DFT results

When a neutral Ag vacancy (site 2 of 4) in Sr3MgAg8 in Cm (36-atom cell, from the pure elements) is calculated with PBEsol, the ΔE_f is 1.0 eV.
When a neutral S vacancy defect in Ba4Bi2S (barium bismuth sulfide) in C2/m, no. 12 (28-atom supercell, elemental reference states) is calculated with r²SCAN, the ΔE_f is 4.9 eV.
When a neutral Y vacancy (4-fold site) in Y5InGa2 in I4/mcm (32-atom cell, from the pure elements) is calculated with HSE06 (remark: doubtful: it includes the strain energy of another functional's geometry), the ΔE_f is 1.8 eV.
When a neutral N vacancy (site 2 of 3) in Sc2C3N6 in C2/m (33-atom cell, from the pure elements) is calculated with SevenNet-l3i5 (machine-learned potential), the ΔE_f is 1.8 eV.
We ran SevenNet-l3i5 (machine-learned potential) on a neutral N vacancy (next to 2 Mo and 3 Zr) in ZrMoN2 in P-6m2 (32-atom cell, from the pure elements) and found that its ΔE_f is 2.1 eV.
We ran HSE06 on a neutral Ir vacancy defect (site 2 of 3) in Ir-Ga-Al compound Ir5GaAl4 in P4/mmm, no. 123 (40-atom supercell, elemental reference states) (remark: doubtful: it includes the strain energy of another functional's geometry) and found that its ΔE_f is 1.7 eV.
When a neutral Y vacancy (next to 2 As, 1 P and 3 Te) in Y6As2PTe3 in P-1 (36-atom cell, from the pure elements) is calculated with r²SCAN, the ΔE_f is 2.6 eV.
We ran r²SCAN on a neutral Ta vacancy (site 2 of 4) in Ta4V2C3 in P3m1 (36-atom cell, from the pure elements) and found that its ΔE_f is 5.0 eV.
When neutral antisite Nb on the Ta sublattice in Ta-Nb-Sn compound TaNbSn in I4mm, no. 107 (27-atom supercell, elemental reference states) is calculated with r2SCAN+SOC, the ΔE_f is -0.2 eV.
We ran vdW-DF3-opt1 on a neutral Ba vacancy in BaRh2P2 in I4/mmm (25-atom cell, from the pure elements) (remark: doubtful: it includes the strain energy of another functional's geometry) and found that its ΔE_f is 2.7 eV.
We ran r²SCAN on a neutral Al vacancy defect in Ca-Ga-Al compound Ca2GaAl in Cmcm, no. 63 (32-atom supercell, elemental reference states) and found that its ΔE_f is 1.3 eV.
We ran LDA on a neutral Al vacancy defect in In2Al2NAs3 in Amm2, no. 38 (32-atom supercell, elemental reference states) (remark: doubtful: it includes the strain energy of another functional's geometry) and found that its ΔE_f is 3.5 eV.
We ran MACE-MPA-0 (machine-learned potential) on a neutral N vacancy defect (next to 1 Ga and 3 In) in In4GaAlN6 (indium gallium aluminum nitride) in P3, no. 143 (36-atom supercell, elemental reference states) and found that its ΔE_f is 1.2 eV.
We ran HSE06 on neutral antisite Sb on the In sublattice (site 3 of 3) in In3Al5P6Sb2 in Cm, no. 8 (48-atom supercell, elemental reference states) (remark: doubtful: it includes the strain energy of another functional's geometry) and found that its ΔE_f is 2.5 eV.
When neutral antisite Te on the S sublattice in Pb2SnS2Te in P-3m1, no. 164 (24-atom supercell, elemental reference states) is calculated with r²SCAN, the ΔE_f is 0.4 eV.
We ran HSE06 on the neutral Ca self-interstitial in Ca6Ag16N (calcium silver nitride) in Im-3m, no. 229 (46-atom supercell, elemental reference states) (remark: doubtful: it includes the strain energy of another functional's geometry) and found that its ΔE_f is 2.9 eV.
We ran PET-OMat-S (machine-learned potential) on a neutral N-on-C antisite (next to 6 Hf) in Hf3TiC2N2 in P4/mmm (32-atom cell, from the pure elements) and found that its ΔE_f is -1.7 eV.
We ran PBEsol on neutral interstitial O in Ru-Cu-Al compound Ru5CuAl6 in Immm, no. 71 (24-atom supercell, elemental reference states) and found that its ΔE_f is -0.6 eV.
When a neutral Ti vacancy defect (site 2 of 3) in HfNbTi3C5 (hafnium niobium titanium carbide) in I4mm, no. 107 (50-atom supercell, elemental reference states) is calculated with PET-MAD-S 1.6 (machine-learned potential) (remark: doubtful: the cell's symmetry or starting geometry may have kept it from a lower structure), the ΔE_f is 8.7 eV.
We ran HSE06 on neutral antisite As on the In sublattice (site 1 of 4) in In2Al2AsSb3 in Cm, no. 8 (48-atom supercell, elemental reference states) (remark: doubtful: it includes the strain energy of another functional's geometry) and found that its ΔE_f is 1.5 eV.
When a neutral Hf vacancy in HfGeO4 in P21212 (24-atom cell, from the pure elements) is calculated with r²SCAN (remark: doubtful: a missing or small moment may come from starting with too little spin, or none), the ΔE_f is 18.7 eV.
We ran BEEF-vdW on a neutral Co vacancy defect (site 1 of 3) in Co-Pd-Ni compound Co5PdNi6 in Cmmm, no. 65 (36-atom supercell, elemental reference states) (remark: doubtful: it includes the strain energy of another functional's geometry) and found that its ΔE_f is 1.5 eV.
When a neutral Ge vacancy defect (site 2 of 5) in Sn3Si3CGe5 in Cm, no. 8 (36-atom supercell, elemental reference states) is calculated with r²SCAN, the ΔE_f is 3.3 eV.
We ran PET-MAD-S 1.6 (machine-learned potential) on a neutral Rh vacancy defect in Rh-Ga compound Rh2Ga5 in P-1, no. 2 (in the gallium-rich limit, using a cell of 28 atoms) and found that its ΔE_f is 0.3 eV.
We ran r²SCAN on a neutral Au vacancy in Mg4Sc5Au in P4/mmm (40-atom cell, from the pure elements) and found that its ΔE_f is 2.7 eV.
When a neutral Sr vacancy defect in RaSrBr4 (radium strontium bromide) in R-3m, no. 166 (24-atom supercell, elemental reference states) is calculated with rSCAN (remark: doubtful: it includes the strain energy of another functional's geometry), the ΔE_f is 9.4 eV.
We ran SevenNet-l3i5 (machine-learned potential) on a neutral H interstitial in Mo3VS6Se2 in P-6m2 (36-atom cell, from the pure elements) (remark: doubtful: it includes the strain energy of another functional's geometry) and found that its ΔE_f is 1.3 eV.
We ran PBEsol on neutral antisite S on the Cu sublattice in Ba2ThCu2S5 (barium thorium copper sulfide) in C2/m, no. 12 (30-atom supercell, elemental reference states) and found that its ΔE_f is 1.6 eV.
We ran mBEEF on neutral antisite Sn on the S sublattice (next to 4 Ge and 2 Sn) in SnGe2STe2 in Pm, no. 6 (24-atom supercell, elemental reference states) (remark: doubtful: it includes the strain energy of another functional's geometry) and found that its ΔE_f is 1.5 eV.
We ran PET-MAD-S 1.6 (machine-learned potential) on a neutral Cr vacancy (14-fold site) in Ta13Cr3 in Amm2 (32-atom cell, Ta-rich) and found that its ΔE_f is 3.0 eV.
We ran HSE06 on a neutral Sn vacancy defect in Pb2SnBr6 (lead tin bromide) in R-3m, no. 166 (36-atom supercell, elemental reference states) (remark: doubtful: it includes the strain energy of another functional's geometry) and found that its ΔE_f is 1.4 eV.
When a neutral Ba vacancy defect in BaSrRhGe (barium strontium rhodium germanide) in R3m, no. 160 (28-atom supercell, elemental reference states) is calculated with PET-OMAD-S (machine-learned potential), the ΔE_f is 1.7 eV.